First-principles data

compound	space group	case	theory	remark	HSE06 migration energy for three-dimensional vacancy-mediated O diffusion [eV]
lanthanum yttrium oxide (LaY3O6)	Ia-3, #206	-	HSE06 (on a learned potential's structures, which DFT didn't relax again where its forces were small, with any size correction from that potential's own relaxations, and in HSE06's lattice)	here with no correction for the supercell's size	0.71
manganese tantalum oxide (MnTaO4)	P-1, #2	-	HSE06 (on a learned potential's structures, which DFT didn't relax again where its forces were small, with any size correction from that potential's own relaxations, and in HSE06's lattice)	here with no correction for the supercell's size	2.72
lithium hafnium tungsten oxide (Li2HfWO6)	R3, #146	-	HSE06 (on a learned potential's structures, which DFT didn't relax again where its forces were small, with any size correction from that potential's own relaxations, and in HSE06's lattice)	here with no correction for the supercell's size	1.25
barium hafnium oxide (Ba3Hf2O7)	I4/mmm, #139	-	a search for hops corrected in HSE06 (with a learned potential, which alone relaxed some or all structures)	-	2.00
double perovskite La2NiTiO6	-	-	a search for hops corrected in HSE06 (with a learned potential, which alone relaxed some or all structures)	here with no correction for the supercell's size	0.82
monoclinic AlNbO4	-	ion: O, by: vacancy, directions: 3	a search for hops corrected in HSE06 (with a learned potential, which alone relaxed some or all structures)	here with no correction for the supercell's size	2.00
Al2SeO6	P42/mnm, #136	ion: O, by: vacancy, directions: 3	HSE06 (on a learned potential's structures, which DFT didn't relax again where its forces were small, with any size correction from that potential's own relaxations, and in HSE06's lattice)	here with no correction for the supercell's size	2.96